Computed values

r²SCAN gives TiFe4Ir (F-43m) (uniaxial strain ∥ [001]: -2.4%) (remark: doubtful) a near-Fermi-level density of states (DOS, window half-width ≈ 0.2 eV) of 0.837 states/eV per atom, a degree of spin polarisation around EF of -58.51 %, a largest on-site spin moment of 2.698 Bohr magnetons, an orbital magnetic moment of the most magnetic element of 0.082 Bohr magnetons, a strain energy of 4.478 meV/atom and an applied uniaxial stress (σ > 0 for tension) of -4.794 GPa.

rev-vdW-DF2 predicts that Ge3Se4 (C2/m) (+1.6% (010) biaxial strain) has a near-Fermi-level density of states (DOS, window half-width ≈ 0.2 eV) of 0.374 states/eV per atom.

SCAN gives CrCo2Ge Heusler alloy a near-Fermi-level density of states (DOS, window half-width ≈ 0.2 eV) of 0.448 states/eV per atom, a ⟨vF⟩ of 2.954 10⁵ m/s, a degree of spin polarisation around EF of 96.19 % and a largest on-site spin moment of 2.206 Bohr magnetons.

r2SCAN+SOC gives TiMoMgC (P63mc) a near-Fermi-level density of states (DOS, window half-width ≈ 0.2 eV) of 0.585 states/eV per atom.

r²SCAN gives Cu8SnGe (P422) (+1% strain along [110], no Poisson relaxation) a near-Fermi-level density of states (DOS, window half-width ≈ 0.2 eV) of 0.240 states/eV per atom, a strain energy of 0.738 meV/atom and an applied uniaxial stress (σ > 0 for tension) of 1.714 GPa.

GGA-PBEsol gives NbNiCo2 (P4/mmm) a near-Fermi-level density of states (DOS, window half-width ≈ 0.2 eV) of 0.669 states/eV per atom, a ⟨vF⟩ of 2.431 10⁵ m/s, a largest on-site spin moment of 0.389 Bohr magnetons, an E_MAE (easy axis > 0) of -0.004 meV/atom, a magneto-crystalline anisotropy energy (MAE) per volume (positive values favour an easy axis) of -0.055 MJ/m³ and an orbital magnetic moment of the most magnetic element of 0.017 Bohr magnetons.

optB88-vdW+SOC predicts that TaW6Mo (P4/mmm) has a near-Fermi-level density of states (DOS, window half-width ≈ 0.2 eV) of 0.391 states/eV per atom.

HSE predicts that Hf4GaGeB2 (P-6m2) has a near-Fermi-level density of states (DOS, window half-width ≈ 0.2 eV) of 0.313 states/eV per atom.

r2SCAN+SOC gives Zr3TiNb2Ge4 (Amm2) (shear strain of +4.5% between the [001] and [010] directions) a near-Fermi-level density of states (DOS, window half-width ≈ 0.2 eV) of 0.455 states/eV per atom.

WC gives Zr3PtNiAgAl3 (P-6) a near-Fermi-level density of states (DOS, window half-width ≈ 0.2 eV) of 0.636 states/eV per atom.

GGA-PBEsol gives Ta5Mn4Ni (P4/mmm) (at 16 GPa) a near-Fermi-level density of states (DOS, window half-width ≈ 0.2 eV) of 0.545 states/eV per atom.

LDA (VWN) gives Pt2Si3 (P63/mmc) (+1% strain along [11-20], no Poisson relaxation) a near-Fermi-level density of states (DOS, window half-width ≈ 0.2 eV) of 0.309 states/eV per atom.